According to r2SCAN, LuVO3 perovskite(001) surface (7.7 Å thin film) has a mean distance to the nearest neighbour of 2.001 Å, a distance between the film's outermost nuclei of 6.751 Å and a shortest distance between two atoms of 1.877 Å.

According to HSE06+D3, an ultrathin sheet of In3GaSe3S (Pmc2_1, No. 26) (thickness of 2 layers) has a mean distance to the nearest neighbour of 2.521 Å, a height between the outermost atoms of 13.71 Å and a mean spacing of the layers of 8.505 Å.